DFT results

1. LaPdSb in F-43m: r2SCAN reciprocal of the direction-averaged inverse hole effective mass 0.175 m0, polycrystalline shear modulus in the Voigt-Reuss-Hill approximation 34.91 GPa, Young's modulus (Voigt–Reuss–Hill average) 91.82 GPa, elastic stiffness c11 144.8 GPa, elastic stiffness c12 51.89 GPa
2. Li2AgInCl6 in R3: MACE-MPA-0 (machine-learned potential) (remark: without LO-TO splitting) highest-frequency Γ mode without LO–TO splitting 273 cm^-1
3. LaZrCu2Sb2 in P-3m1, #164: PBEsol bulk modulus 99 GPa
4. Rb2SrSnTe4 in I-42m, #121: PET-MAD-S 1.6 (machine-learned potential) bulk modulus 16 GPa
5. Cd3Sb2 in P-3m1: WC theoretical E_g 0.00 eV
6. L12 Fe3Pt in Pm-3m, +2.4% biaxial strain in the (110) plane, other dimensions held: PBEsol lowest zone-center optical phonon frequency (negative if imaginary) 123.3 cm^-1
7. Ca2GaAl in Cmcm: MS-B86bl mean atomic volume 25.8 Å³ per atom
8. Al2BAs3 in P3m1, -1% uniaxial strain along [0001]: N12 theoretical E_g 0.48 eV